First-principles data

[HSE06] Sc6CuTe2 (#189): calculated bandgap energy = 0.00 eV
[HSE06] InPd4Sb3, film with its surfaces parallel to the (010) planes, about 11 Å thick (on the ordered crystal's own axes), with P for the outermost Sb: calculated bandgap energy = 0.00 eV
[HSE06+D3] ordered HfS1.5Te0.5 (#6), two-dimensional crystal, 1 layer: calculated bandgap energy = 0.53 eV
[HSE06] Ba6Ni2S7O (C2): calculated bandgap energy = 1.76 eV